Calculations on Pm-3m RbMnF3(111) on Fm-3m Be2C(111) with r²SCAN+rVV10 with HSE06 band edges yield a valence-band edge of RbMnF₃ above that of Be₂C of -2.59 eV and a conduction-band edge of RbMnF₃ above that of Be₂C of 0.987 eV.